NaGeOsO5 in C2/c by r2SCAN shifted to the HSE06 gap → long-wavelength refractive index 2.39, ε_inf 5.72, real refractive index (589 nm) 2.88, optical anisotropy Δn in the long-wavelength limit 0.788, birefringence at 589 nm 1.583, direct absorption edge (α = 1 μm⁻¹) 2.39 eV